Ag9Li [No. 123], cell parameters taken from Ag9Cu; DFT-PBEsol (remark: doubtful); density of states within about 0.2 eV of the Fermi energy: 0.254 states/eV per atom
Hg2MgSe2Te [No. 71]; TASK; density of states within about 0.2 eV of the Fermi energy: 0.288 states/eV per atom